{"formula": "monoclinic ordered Na0.5Li0.5Si", "sg": "C2/c", "xc": "r2SCAN", "shear modulus [GPa]": 14, "E [GPa]": 36}
{"formula": "hexagonal TlAlO3 (thallium aluminum oxide)", "sg": "P6_3/mmc", "xc": "r2SCAN", "shear modulus [GPa]": 72, "E [GPa]": 190}
{"formula": "Ge3SiO8", "sg": "Cmmm", "xc": "r2SCAN", "shear modulus [GPa]": 165, "E [GPa]": 410}
{"formula": "K3PtIn", "sg": "P-6m2", "xc": "r2SCAN", "shear modulus [GPa]": 3, "E [GPa]": 8}